Simulation summary

According to r²SCAN, WAl8 (I4/mmm) (+2% biaxial strain in (001), no Poisson relaxation) has a density of states within about 0.2 eV of the Fermi level of 0.462 states/eV per atom, an energy relative to the unstrained cell of 9.444 meV/atom and a mean in-plane stress, positive in tension of 4.614 GPa.
At the r²SCAN level, Nb2Co (P-3m1) ((0001) in-plane biaxial strain of -1%) shows a density of states within about 0.2 eV of the Fermi level of 0.753 states/eV per atom, a spin polarisation near the Fermi level of 30.62 % and a largest spin moment on one atom of 1.471 μB.
At the vdW-DF level, Sc4AsTe2Se (I4/mmm) shows a density of states within about 0.2 eV of the Fermi level of 0.518 states/eV per atom.
According to LDA, Ni3PdSn3 (Cm) has a density of states within about 0.2 eV of the Fermi level of 0.607 states/eV per atom.
At the BEEF-vdW level, Ti3Ru (Fm-3m) (at 10 GPa) shows a density of states within about 0.2 eV of the Fermi level of 1.553 states/eV per atom, a mean Fermi velocity of 3.095 10⁵ m/s, a spin polarisation near the Fermi level of -10.52 % and a largest spin moment on one atom of 0.701 μB.
According to MS2, SrPd2SnP (I4mm) (+2.4% biaxial strain in (001), no Poisson relaxation) has a density of states within about 0.2 eV of the Fermi level of 0.440 states/eV per atom.
At the LDA level, Tl2AsBi (I-42d) shows a density of states within about 0.2 eV of the Fermi level of 0.189 states/eV per atom.
According to r²SCAN, NbCd3 (Pm-3m) has a density of states within about 0.2 eV of the Fermi level of 0.418 states/eV per atom, a mean Fermi velocity of 4.882 10⁵ m/s, a shear modulus (Hill average) of 52.36 GPa, a Young's modulus (Hill average) of 134.7 GPa, an elastic constant C11 of 153.5 GPa and an elastic constant C12 of 81.06 GPa.
According to GAM, Gd3Pt2In3 (P-62m) has a density of states within about 0.2 eV of the Fermi level of 0.817 states/eV per atom, a spin polarisation near the Fermi level of -28.70 % and a largest spin moment on one atom of 6.707 μB.
At the LDA level, hcp Ru (-1.5% strain applied along the [11-20] axis) shows a density of states within about 0.2 eV of the Fermi level of 0.767 states/eV per atom, a mean Fermi velocity of 6.813 10⁵ m/s, an energy relative to the unstrained cell of 5.991 meV/atom and a uniaxial stress, positive in tension of -9.072 GPa.
According to rVV10, VReSe4 (Cm) (at 2 GPa) has a density of states within about 0.2 eV of the Fermi level of 0.392 states/eV per atom.
At the AM05 level, AuPd2CuSn2 (P3m1) shows a density of states within about 0.2 eV of the Fermi level of 0.312 states/eV per atom.
According to MS2, LaFeCN (P4/nmm) (at 20 GPa) has a density of states within about 0.2 eV of the Fermi level of 0.380 states/eV per atom.
According to WC, CoNi3Pt4 (I4/mmm) has a density of states within about 0.2 eV of the Fermi level of 1.398 states/eV per atom, a spin polarisation near the Fermi level of -54.41 % and a largest spin moment on one atom of 1.925 μB.
At the MS-B86bl level, Cs2NbBr6 (C2/m) shows a density of states within about 0.2 eV of the Fermi level of 1.289 states/eV per atom.
At the vdW-DF3-opt2 level, HfTi3N2 (P4mm) (+0.75% strain applied along the [001] axis) shows a density of states within about 0.2 eV of the Fermi level of 0.514 states/eV per atom.